rhombohedral ordered InTe0.5Se0.5 (R3m, rhombohedral)
functional: r2SCAN+D3(BJ)
heat of formation: -0.54 eV/atom

orthorhombic NbMoV2O8 (Pmmm, orthorhombic)
functional: DFT (PBEsol)
remark: doubtful: it includes the strain energy of another functional's geometry
heat of formation: -2.30 eV/atom

rhombohedral TlGaSeTe (R3m, rhombohedral)
functional: PBE+D3(BJ)
heat of formation: -0.19 eV/atom

Ba2SnGeS4, sheet
functional: DFT-LDA
heat of formation: -1.16 eV/atom